With r²SCAN, we obtain for a Ga atom (bonded to 4 O; 3.66 Å from the defect) at an O vacancy with one H 3.4 Å away (charge +1; as H on metal; the missing O was bonded to 1 In and 3 Ga; the metals nearest to the vacant site are Ga at 1.8 Å, Ga at 2.0 Å, Ga at 2.2 Å, In at 2.7 Å and Ga at 3.3 Å) in amorphous oxide of In and Ga in the atomic ratio 1:2 (remark: such values missed their lab check; a learned potential made the glass) a quadrupole coupling C_Q of ⁷¹Ga of 16.7 MHz and a field-gradient asymmetry η of 0.43.